First-principles data

compound	system	theory	Bader charge on the reacting Cl atom in the transition state [e]	Bader charge on the reacting H atom in the transition state [e]
MgCl2(10-14)	ligand transfer Cl* + CF3COOH → CF3COO* + HCl, which hands CF3COO to a top Mg atom (originally bonded to 5 Cl), 1.56 nm² cell	r2SCAN+rVV10	-0.52	0.43